Simulation summary

- trigonal Ga1 O18 Ti36 (#156): r²SCAN volumetric mass density 5.12 g/cc, ΔE vs. competing phases 40 meV/atom, atomisation energy per atom 5.98 eV per atom, DOS at the Fermi level 0.33 per eV per atom